Computed values

TiVSi4 (P2/c)
functional: MACE-MPA-0 (machine-learned potential)
Hill-averaged shear modulus G<sub>H</sub>: 113.3 GPa
E<sub>VRH</sub>: 275.5 GPa
Poisson's ratio (Hill): 0.216
v<sub>L</sub> (polycrystal): 8.411 km s⁻¹
transverse acoustic velocity v<sub>T</sub> in polycrystalline form: 5.063 km s⁻¹
Debye temperature from elastic wave velocities: 705.0 K

TaNbAs<sub>2</sub>Sb<sub>2</sub> (Cm)
functional: PET-OMat-S (machine-learned potential)
Hill-averaged shear modulus G<sub>H</sub>: 67.34 GPa
E<sub>VRH</sub>: 166.5 GPa
highest phonon frequency at q = 0 for the cell used in the calculation: 253.7 cm^-1

Sr<sub>5</sub>Sb<sub>2</sub>PO<sub>12</sub> (P-1)
functional: SevenNet-0 (machine-learned potential)
Hill-averaged shear modulus G<sub>H</sub>: 50.18 GPa
E<sub>VRH</sub>: 130.3 GPa
highest phonon frequency at q = 0 for the cell used in the calculation: 754.6 cm^-1
Poisson's ratio (Hill): 0.299
v<sub>L</sub> (polycrystal): 5.674 km s⁻¹
transverse acoustic velocity v<sub>T</sub> in polycrystalline form: 3.039 km s⁻¹

Ti<sub>3</sub>Ge<sub>2</sub>Si<sub>4</sub> (C222)
functional: SevenNet-l3i5 (machine-learned potential)
Hill-averaged shear modulus G<sub>H</sub>: 62.10 GPa
E<sub>VRH</sub>: 162.2 GPa
highest phonon frequency at q = 0 for the cell used in the calculation: 375.7 cm^-1